First-principles data

Calculations on hexagonal CePd2Zn3 (P6/mmm, #191) with PBEsol yield a V/N of 17.0 A^3/atom.
With r2SCAN+SOC, we obtain for rhombohedral CuSnBi (R-3m, #166) (at a pressure of 1.5 GPa) a V/N of 24.1 A^3/atom.
With r2SCAN, we obtain for hexagonal AgCo7 (P-6m2, #187) a magnetic moment per atom of 1.58 Bohr magnetons per atom.
Calculations on monoclinic MgHg7O8 (Cm, #8) with PBEsol (remark: doubtful) yield a mh* (harmonic average over directions) of 1.774 m_e.